Calculated properties

Formula  Case  Theory  Remark  Result
reaction Ti(N(CH3)2)3(Cp)* → Ti(N(CH3)2)3* + (Cp)* on Si-terminated C54-TiSi2(111) precovered with 4.4 I per nm²  simulation cell of 1.82 nm² in the surface plane  rev-vdW-DF2  this method missed its lab check on clean surfaces' barriers; the layer rearranges into a higher form than its reference, and a lower one may exist; only an estimate, as no saddle converged; it binds differently on the clean surface  ΔE_a,app (covered − clean), with gas-phase reference states 1.00 eV
alpha-alumina  Si_Al center, total spin moment of 1 μB in the 0 charge state and 0 μB in the -1 charge state, with a metastable structure in the 0 charge state  DFT-HSE06  it has rearranged away from the named sites; one charge is never the lowest (negative U)  offset ΔQ of the potential energy curve minima for charge states 0 and -1 1.85 amu^½ Å; ΔR_max between charge states 0 and -1 0.17 Å
16-formula-unit anatase TiO₂ cell containing 1 substitutional Nd_Ti and 1 interstitial H_i  lowest-energy configuration found, zero stress, space group Pm  r2SCAN+rVV10  not checked against measurements  average length of the bonds to titanium 1.939 Å; shortest Ti bond length 1.722 Å; effective CN of Ti atoms 5.7; largest titanium shift from the ideal position 0.27 Å; average length of the bonds to neodymium 2.296 Å; shortest Nd bond length 2.262 Å
hydroxylated m-ZrO₂(1̄11) at a bridging OH coverage of 4.5 nm⁻²  N atom (in C9H17N2O3Zr; bonded to 2 C and Zr, and to Zr of the surface; one of 2 alike) of the adsorbed product of the step O-Zr(C5H5)(NMe2)2* + O3 → O-Zr(C5H5)(NMe2)(NMeCH2-OOOH)* (earlier: ZrCp(NMe2)3 binds at O-H and loses NMe2 as HNMe2), adsorption density 0.75 nm⁻²  HSE06 ΔSCF on r2SCAN+rVV10 geometries  not checked against measurements; the product may have lower forms  N 1s BE shift relative to the average over 3 N atoms with 2 C and one Zr neighbor in free ZrCp(NMe2)3 molecules -0.01 eV
SiO₂(101) (α-cristobalite, 4.9 single silanols/nm²)  band of the O-H stretch of hydrogen-bonded OH bonded to Si (the higher in wavenumber of 2 such; one mode per cell) at the reacting site after the step Ge-O-H* + HfCl4 → Ge-O-HfCl3* + HCl (earlier: GeCl4 binds at O-H and loses Cl as HCl, then H2O replaces the grafted group's Cl with OH, releasing HCl (three times)), lateral cell size 1.6 nm²  r2SCAN+rVV10  not checked against measurements; the product may have lower forms  out-of-plane IR intensity per cell 260 km/mol
transition state 1 of the aqueous SiF₃-NHSiF₃ + H₃PO₄ reaction (Si-N cleavage, silicon nitride cluster model)  3 further explicit waters, etchant at 1 mol/L, associative path; at this point: Si-O forms and 2 H transfers  ωB97M-V/SMD//B3LYP-D4  -  Wiberg bond index of the Si–N bond to the leaving group 0.79; IAO net charge q(Si) of the central atom 2.07 e; leaving-nitrogen IAO charge -1.23 e; Si-O Wiberg bond order (forming bond) 0.10
oxygen interstitial near the heterointerface of an amorphous HfO₂ film on amorphous SiO₂  distance to interface 1 = 5.3 Å, in a-HfO₂, CN(O) = 2 at q = +2, CN(Hf) = 3 at q = -2  HISS  one site in one model; the defect moves or rebonds away from this site; not converged with the cell's size; the same calculation in HSE06 missed its lab check  +2/0 CTL referenced to the VBM of amorphous HfO₂ 1.69 eV; 0/-2 CTL referenced to the VBM of amorphous HfO₂ 2.33 eV
non-crystalline In–Ga–Zn oxide with [In]:[Ga]:[Zn] = 3:1:2  O atom (bonded to 1 In and 2 Ga; 3.21 Å from the defect) at interstitial H (charge +1; as a hydroxyl; nearest metals Zn at 2.3 Å, Zn at 2.5 Å, Zn at 2.8 Å, Ga at 3.1 Å and Zn at 3.1 Å)  DFT-r2SCAN  not checked against measurements; a learned potential made the glass; without the cell's charged background, about 0.2 eV higher per unit of positive charge; with the core hole its sign may differ  initial-state ΔBE(O 1s) vs. the O mean in the defect-free film 0.14 eV; initial-state ΔBE(O 1s) vs. the same atom without the defect 0.02 eV